Simulation summary

When a substitutional Ge impurity at the Zr site (GeZr) in ordered PbZr0.5Ti0.5O3 (R3m) is calculated with hybrid DFT (HSE06) (remark: this charge state isn't settled), the nearest-neighbour Ge–O distance, charge state -2 is 1.90 Å and the distance of the Ge atom from the lattice site, charge -2 is 0.33 Å.
When a substitutional Ge impurity at the Ti site (GeTi) in tetragonal BaO3Ti (P4mm) is calculated with DFT (r2SCAN) (remark: the perfect host is probably unstable at 0 K), the nearest-neighbour Ge–O distance, charge state +1 is 1.85 Å, the distance of the Ge atom from the lattice site, charge +1 is 0.14 Å, the nearest-neighbour Ge–O distance, charge state 0 is 1.88 Å and the distance of the Ge atom from the lattice site, charge 0 is 0.04 Å.
We ran DD-RSH-CAM on a substitutional Ge impurity at the Ta site (GeTa) in B-O5Ta2 (remark: this charge state isn't settled) and found that its nearest-neighbour Ge–O distance, charge state +1 is 1.76 Å, its distance of the Ge atom from the lattice site, charge +1 is 0.22 Å, its nearest-neighbour Ge–O distance, charge state 0 is 1.85 Å, its distance of the Ge atom from the lattice site, charge 0 is 0.21 Å, its nearest-neighbour Ge–O distance, charge state -1 is 1.81 Å and its distance of the Ge atom from the lattice site, charge -1 is 0.11 Å.
When a substitutional Ge impurity at the Sr site (GeSr) in cubic O3SrTi is calculated with hybrid DFT (HSE06), the nearest-neighbour Ge–O distance, charge state +2 is 1.83 Å, the distance of the Ge atom from the lattice site, charge +2 is 1.20 Å, the nearest-neighbour Ge–O distance, charge state 0 is 1.99 Å and the distance of the Ge atom from the lattice site, charge 0 is 0.76 Å.